Simulation summary

Calculations on Ti lattice sites left vacant at random in tetragonal Al3Ti (titanium trialuminide) (I4/mmm) (DO22 structure, 6.2 defects/100 lattice sites = 25% of Ti positions) with r2SCAN on PBEsol geometries yield a rough share of the projected density of states at the Fermi level (on Ti) of 79 % and a rough share of the projected density of states at the Fermi level (on Al) of 21 %. With r2SCAN on PBEsol geometries, we obtain for randomly placed Si atoms on Mo sites in Mo2N (I41/amd) (6.2 per 100 lattice sites, or 9% of the Mo sites) (remark: the perfect host distorts too; even the perfect host changes shape in PBEsol, so it may not keep this structure; a cell changed shape, which a film might not allow) a rough share of the projected density of states at the Fermi level (on Mo) of 93 %, a rough share of the projected density of states at the Fermi level (on N) of 6 % and a rough share of the projected density of states at the Fermi level (on Si) of 1 %.